Computed values

With r²SCAN on HSE06 geometries, we obtain for the gallium–hydrogen complex (Ga_Al–Hᵢ) in theta-aluminum oxide (charge 0, spin 1/2, on the Al site with 4 O at a mean 1.77 Å, about C1 symmetry, nucleus: O with 1 Ga at 1.89 Å and 3 Al at 1.93 to 1.98 Å, 2.28 Å from the atom with the most spin) (remark: this charge is never the stable one; in a test radical the isotropic part was over 25% off the all-electron value) an a_iso(¹⁷O) of -34.1 MHz and an axial component of the ¹⁷O hyperfine tensor, (A∥ − A_iso)/2 of -6.73 MHz.
With RPBE, we obtain for Ar segregated at the Σ7 (21-30)[0001] symmetric tilt grain boundary in hcp Ru (one solute per 0.61 nm² of boundary area) (remark: only its sign in r2SCAN was checked against measurements; the host has moments that may be an artifact) a change in Griffith work of interfacial separation per solute atom (Rice-Wang, negative if embrittling), solute at the energetically preferred site on either fracture surface of -6.10 eV.
Calculations on the reaction Si-N + H2S → Si-SH + H-N of one molecule with one Si-N bond in amorphous SiOCN with 11% H (modelled as Si40O40N18C10H14) (at one 1.72 Å bond picked for a low transition state, with the attacked Si bonded to 1 O and 3 N, and the leaving N to 1 H and 2 Si at angles of 116° and 116° to the bond) with PBE0-D3(BJ) on r²SCAN+rVV10 geometries (remark: not checked against measurements; the glass is a bond-switching model) yield a relative energy ΔE of the reactant complex (free gas + empty glass = 0) of -0.59 eV.
Calculations on the etch step (*O)3SiF + HF(g) + MeOH(g) → (*O)2SiF2 + *OH + CH3OH(g) (HF breaking the Si-O back bond, with MeOH as the proton's relay) on a-SiO₂ surface with OH coverage of 4.1 nm⁻² (cleavage of the 1.63 Å bond of the Si initially coordinated by F at 1.58 Å and O at 1.60, 1.61 and 1.63 Å, cell area 1.45 nm²) with rev-vdW-DF2//r²SCAN+rVV10 (remark: not checked against measurements; one patch of a glass that a learned potential made; one site of one small amorphous model; the reference surface relaxed to a lower form; the surface is metastable, as it has a lower form) yield an E(slab with both reactants co-adsorbed) − E(slab) − ΣE(isolated molecules) of -1.32 eV, a relative energy of the separated products (separated reactants = 0) of -1.29 eV, a ΔE_rxn from isolated reactants to adsorbed products (before desorption) of -2.00 eV and a desorption energy E_des of the volatile product of 0.71 eV.
Calculations on vanadium at an interstitial site in zinc-blende Si₀.₅Ge₀.₅ (#216) (an ordered alloy, charge +1, spin 2, about Td symmetry, nucleus: Si with 4 Ge at 2.38 to 2.46 Å and 1 V at 2.51 Å, 2.51 Å from the atom with the most spin, mean of 4 alike) with r²SCAN on HSE06 geometries (remark: the ground state is unsure; a mean over unlike nuclei or directions) yield an atomic spin population (Voronoi partitioning) of 0.089 electrons.
With r²SCAN ΔSCF on r²SCAN+rVV10 geometries, we obtain for a C atom (bonded to 3 H and N; one of 3 alike) of intact adsorbed Hf(NEtMe)4 on hydroxylated monoclinic HfO₂(-111) surface (2.3 terminal OH/nm², 2.3 bridging OH/nm²) (adsorbed at a surface density of 0.76 × 10¹⁴ per cm²) (remark: not checked against measurements) a C 1s CLS referenced to C bonded to 3 H and N in free Hf(NMeEt)4, average of 4 like atoms of -0.56 eV, an initial-state contribution to the C 1s core-level binding-energy shift relative to C bonded to 3 H and N in gaseous Hf(NEtMe)4, averaged over 4 such atoms of 0.29 eV and a screening contribution to the C 1s CLS relative to gas-phase TEMAHf (C bonded to 3 H and N, averaged over 4 such atoms) of -0.85 eV.
With r²SCAN+rVV10, we obtain for perovskite BaTiO3 with 4 Nd for Ba and 4 Al for Ti in 8 formula units (one quasi-random cell, stress-free, space group Cc, pseudocubic axes a ≤ b ≤ c) (remark: this method missed its lab check) a soft-mode wavenumber along a of 86 cm-1, a soft-mode wavenumber along b of 86 cm-1, a soft-mode frequency ω_s in the c direction of 68 cm-1, a soft-mode share of the a-axis lattice permittivity of 0.11, a proportion of the ionic dielectric response along b arising from the soft phonon of 0.11 and a soft-mode fraction of the ionic dielectric constant along c of 0.12.
Calculations on hydrogen loss from adsorbed SiH₂OCH(CH₃)₂ (SiH₂OCH(CH₃)₂* → SiHOCH(CH₃)₂* + H*) on the Si/Ti-terminated C54-TiSi₂(131) slab with bulk axes a < b < c with rev-vdW-DF2 (remark: this method missed its lab check) yield an activation energy from the adsorbed reactant of 0.72 eV.
With HSE06 ΔSCF on r²SCAN geometries, we obtain for the beryllium–vacancy complex (Be_In–V_P) in zinc-blende indium phosphide (#216) (charge +2, atom: Be with 3 P at 2.14 Å, part of the defect) (remark: such values missed their lab check, which had only other elements; one k-point can split like atoms by about 0.3 eV) a Be 1s XPS chemical shift vs. Be on the In site (q = -1) of 1.05 eV.
With r2SCAN, we obtain for the recoil ejection of Mo from the surface of initially bare Mo(110), then modified (added F: 4.8 per nm²) (kick along the outward normal to the Mo atom, which has 10 Mo-Mo and 2 Mo-F bonds to the surface and lies 1.37 Å below the highest atom, 0.84 nm² cell at 0 K) a mean length of the Mo-Mo bonds anchoring it to the surface, before the kick of 2.91 Å, a mean d_Mo-F to the surface prior to the kick of 2.31 Å, a q(Mo) of the kicked atom (Bader partitioning, before recoil) of 0.34 e, a mean Bader charge on the bonded F neighbors before the kick of -0.72 e and a mean Bader charge on the bonded Mo neighbors before the kick of 0.13 e.
Calculations on gaseous Mg(NHMe)(NEtMe) (name: (ethylmethylamido)(methylamido)magnesium) with binary-encounter-Bethe (BEB) theory on Hartree-Fock orbitals with an ωB97M-V threshold (remark: this method missed its lab check) yield a peak electron-impact TICS of 18.8 Å².
With HSE06, we obtain for a substitutional chromium impurity at the aluminum site (Cr_Al) in w-aluminum nitride (charge 0, spin 3/2, about Cs symmetry, nucleus: Al with 4 N at 1.88 to 1.89 Å, 3.05 Å from the atom with the most spin) (remark: the isotropic part lacks core polarization) a ²⁷Al isotropic hyperfine coupling constant of 5.10 MHz and a ²⁷Al anisotropic hyperfine constant b (A∥ = a + 2b) of 0.81 MHz.
Calculations on an In atom (bonded to 6 O; 4.00 Å from the defect) at an O vacancy holding one H (charge +1; as H on metal; the missing O was bonded to 2 In and 2 Zn; nearest metals Zn at 1.9 Å, In at 2.1 Å, In at 2.2 Å, Zn at 2.7 Å and Zn at 3.4 Å) in amorphous In-Zn-O with In:Zn = 1:2 with r2SCAN (remark: such values missed their lab check, which had only other elements; a learned potential made the glass; includes a lasting rearrangement of the glass) yield a ¹¹⁵In NQCC (C_Q) of 290 MHz and an EFG asymmetry parameter η of 0.27.
With ωB97M-V//r²SCAN+rVV10 with a CCSD(T) cluster correction, we obtain for the reaction B(C2H5)2* → BH(C2H5)* + C2H4(g) (β-hydride elimination; the group's β H atom goes to the B atom that bore the alkyl) at the two atoms of one dimer (Ge-B(C2H5)2 and Ge-H) on otherwise H-saturated Ge(001)(2×1) (2.56 nm² slab cell) (remark: not checked against measurements) a net reaction energy to the desorbed, separated products of 1.61 eV.
With ωB97X-D3(BJ), we obtain for the formation of YCl₂ and SiCl₄ from YCl₃ and SiCl₃ via gas-phase abstraction an Y–Cl interatomic distance for the bond that reacts in the first reactant of 2.43 Å, an Y–Cl Mayer bond order in the first reactant (reacting bond) of 1.02 and a Hirshfeld atomic charge on yttrium in reactant 1 of 0.87 e.
With r²SCAN molecular dynamics, we obtain for the recoil ejection of I from the surface of Si(100)-(2×1), with one H on each dimer atom, then modified (H replaced by I: 5.1 per nm²) (kick along the outward normal to the I atom, which has 1 I-Si bond to the surface and is outermost, 1.18 nm² cell at 0 K) (remark: this method missed its lab check on differences between elements' cohesive energies; from the kinematics of one elastic head-on hit from behind, so not a sputtering threshold) a min. He ion impact energy for threshold recoil of 33.7 eV, a min. Ne ion impact energy for threshold recoil of 8.45 eV, a min. Ar ion impact energy for threshold recoil of 5.49 eV, a min. Kr ion impact energy for threshold recoil of 4.18 eV, a min. Xe ion impact energy for threshold recoil of 4.00 eV and an electron energy at which the maximum energy transfer T_max equals the threshold recoil energy of 194 keV.
Calculations on a substitutional cadmium impurity at the germanium site (Cd_Ge) in rutile germania (charge 0, spin 1, about D2h symmetry, nucleus: Ge with 6 O at 1.84 to 1.93 Å, 2.94 Å from the atom with the most spin, mean of 2 alike) with PBEsol on HSE06 geometries (remark: not a gapped ground state in this method) yield an e²qQ/h of ⁷³Ge of -25.7 MHz and an atomic spin population (Voronoi partitioning) of -0.001 electrons.
Calculations on an O atom (bonded to 2 Si at 1.61 to 1.68 Å with an angle of 135°; 1.6 Å from the defect's centre; 0.1 Å into the Si from the interface) at a Si dangling bond (backed by two Si and one O) (charge +1; 1.0 Å into the Si from the interface) in a stack of HfSiO4 on Si(001) with HSE06 (remark: one small model of the interface) yield a ground-state IAO charge of O of -0.87 e.
Calculations on an added Si atom (bonded to 2 O at 1.60 to 1.77 Å and 2 C at 1.71 to 1.89 Å; 0.3 Å into the 4H-SiC from the interface) at Si on C's site (charge +2; 0.3 Å into the 4H-SiC from the interface) in a stack of SiO₂ layer on the 4H-SiC(11-20) surface with PBEsol ΔSCF on HSE06 geometries (remark: atoms' shifts narrowly missed their lab check; one small model of the interface; includes a wider rearrangement of the stack; atoms move off their sites; the frozen core made Si's shifts 12% too large in test molecules) yield a shift in the silicon 2p core-electron binding energy from its mean inside the pristine 4H-SiC of 1.45 eV, a Si 2p binding energy shift due to initial-state effects, relative to the line averaged over the 4H-SiC interior before the defect is introduced of 1.10 eV and a core-hole screening component of the silicon 2p XPS shift from the mean peak position inside the 4H-SiC without the defect of 0.35 eV.
With r²SCAN+rVV10 with HSE06 band edges, we obtain for a substitutional lead impurity at the hafnium site (Pb_Hf) in CdI2-type hafnium disulfide (chemical potentials referenced to the elemental phases) (remark: not checked against measurements) a defect formation energy E^f for a mid-gap Fermi level of 5.62 eV and a most stable charge state with the Fermi level at midgap of -2 e.
With r²SCAN on HSE06 geometries, we obtain for the calcium–hydrogen complex (Ca_Ga–Hᵢ) in β-gallium(III) oxide (charge +1, spin 1/2, on the Ga site with 6 O at a mean 2.00 Å, about C1 symmetry, nucleus: O with 3 Ga at 1.84 to 1.98 Å, 2.78 Å from the atom with the most spin) a ¹⁷O NQCC of 3.27 MHz and an atomic spin population (Voronoi partitioning) of 0.108 electrons.
With r²SCAN ΔSCF on r²SCAN+rVV10 geometries, we obtain for a C atom (in C8H20N2OTa; bonded to 3 H and C; one of 5 alike) of the adsorbed product of the step O-Ta(NtBu)(NEt2)2* + H2O → O-Ta(NtBu)(NEt2)(OH)* + HNEt2 (earlier: Ta(NtBu)(NEt2)3 binds at O-H and loses NEt2 as HNEt2) on hydroxylated hexagonal La2O3(0001), with 10.0 OH per nm² (coverage 0.83 per nm²) (remark: not checked against measurements; one of several forms of this termination; the surface is metastable, as it has a lower form; the product may have lower forms) an initial-state part of the C 1s shift (relative to C bonded to 3 H and C in gaseous Ta(NtBu)(NEt2)3, C-C 1.53 Å) of -0.43 eV.
Calculations on tantalum at an interstitial site (Taᵢ) in rhombohedral LAO with HSE06 (remark: the guest may have taken a host atom's site; this charge state isn't settled) yield a minimum Ta–O interatomic distance in charge state +5 of 1.88 Å and a minimum Ta–O interatomic distance in charge state +4 of 1.90 Å.
Calculations on the reaction NiCl₂(g) + SiHCl₃(g) → Ni(SiCl₃)Cl(g) + HCl(g) with r²SCAN-D4//ωB97X-D3(BJ) (remark: not checked against measurements; an atom bridges the metal and another atom in the product) yield an enthalpy of reaction at 298 K of 78.3 kJ/mol.
Calculations on an O atom (bonded to 1 In and 3 Zn; 3.44 Å from the defect) at interstitial H (charge -1; as a hydroxyl; nearest metals Zn at 2.4 Å, Zn at 2.4 Å, Zn at 2.7 Å, Zn at 2.7 Å and Zn at 3.0 Å) in amorphous In-Zn-O with In:Zn = 1:5 with r2SCAN (remark: such values missed their lab check; a learned potential made the glass; it may ionize in a larger cell; metals trap two of the electrons, and in HSE06 such forms are almost never as stable as charge +1; includes a lasting rearrangement of the glass) yield a C_Q(¹⁷O) of 2.61 MHz and an EFG asymmetry parameter η of 0.83.
With ωB97M-V//ωB97X-D3(BJ), we obtain for the gas-phase dissociative ionization e⁻ + Pt(CO)3(NMe3) → Pt(CO)2(NMe3)⁺ + CO + 2 e⁻ (remark: not checked against measurements; far from the other functionals) a minimum energy thermochemically required for the reaction at 0 K of 7.71 eV.
With PBEsol, we obtain for O diffusion along the coincidence interface of Ir(111) with TiN(001) (16:11 surface unit cells, twist angle 4.3°, in-plane strain in TiN of 3.6% and 0.3%) (remark: the same calculation in r2SCAN missed its lab check; an idealized interface) an energy barrier for interstitial oxygen migration parallel to [-101] of 1.56 eV and an energy barrier for interstitial oxygen migration parallel to [1-21] of 1.56 eV.
With r²SCAN+rVV10 on r²SCAN geometries, we obtain for one impact of a neutral 15 eV Ar atom on initially bare W(110), after adding 14.2 F per nm² (incident along the normal, aimed at a point 0.1 Å from the middle of the widest gap between the top atoms, on a line that passes 1.92 Å from F 1.6 Å above the top and 1.74 Å from F 1.2 Å above the top, slab at 0 K, at the moment of the greatest force on the projectile) (remark: not checked against measurements; one trajectory, not a mean) a potential energy relative to the slab at rest and the projectile at infinity of 9.92 eV.
Calculations on the Co(CO)₃(NO)* → Co(CO)₃* + NO* step on a mixed Co/Si-terminated CoSi(100) slab carrying 5.1 co-adsorbed CH₃ per nm² (simulation cell of 1.17 nm² in the surface plane) with harmonic transition-state theory on RPBE//rev-vdW-DF2 (remark: the surface itself rearranges; the layer rearranges into a higher form than its reference, and a lower one may exist; an adsorbed state may be short-lived; the barrier may be too high, as the path starts above the reactants' lowest state; the saddle has no imaginary mode on a rigid slab; may be too fast, as any rise to the separated fragments isn't counted; further bonds break past the saddle; the reactant is unbound in this method, so this means little) yield a log10(k_1/s⁻¹), forward step, T = 200 °C of 9.2, a log10(k_1/s⁻¹), forward step, T = 300 °C of 9.7 and a log10(k_1/s⁻¹), forward step, T = 400 °C of 10.1.
Calculations on a free-standing 1.43 nm thick (110) film of ScAl (Pm-3m) (6 atomic layers, 300 K, current along [001], by projection on atomic spheres) with r2SCAN yield a layer-resolved ballistic conductance fraction (layer 1 from the top, mixed Al–Sc plane) of 19.8 %, a layer-resolved ballistic conductance fraction (layer 2 from the top, mixed Al–Sc plane) of 18.1 %, a layer-resolved ballistic conductance fraction (layer 3 from the top, mixed Al–Sc plane) of 12.0 %, a layer-resolved ballistic conductance fraction (layer 4 from the top, mixed Al–Sc plane) of 12.0 %, a layer-resolved ballistic conductance fraction (layer 5 from the top, mixed Al–Sc plane) of 18.1 % and a layer-resolved ballistic conductance fraction (layer 6 from the top, mixed Al–Sc plane) of 19.9 %.
With r²SCAN on HSE06 geometries, we obtain for Al on Si's site next to Hf on Si's site in β-Si3N4 (P63/m) (charge 0, spin 1/2, about Cs symmetry, nucleus: Si with 4 N at 1.69 to 1.76 Å, 3.63 Å from the atom with the most spin, mean of 2 alike) an atomic spin population (Voronoi partitioning) of 0.000 electrons.
Calculations on RhCl(OH)(H₂O)₄⁺ (aq) (octahedral structure, 2S + 1 = 1) with ωB97M-V/SMD//B3LYP-D4 with no outer waters yield an IAO-derived charge on the rhodium atom of 1.29 e, an IAO-derived charge of ligand Cl of -0.54 e, an average IAO charge per water ligand of 0.20 e, an IAO charge on the hydroxide ligand of -0.54 e and a highest IAO charge on any H atom of 0.446 e.